When FePtNi6 (space group P4/mmm) is calculated with DFT-PBEsol, the formation energy from the elements is -0.06 eV atom⁻¹.

When GeHfO₇Sc₂ (space group No. 8) is calculated with DFT (LDA), the formation energy from the elements is -3.36 eV atom⁻¹.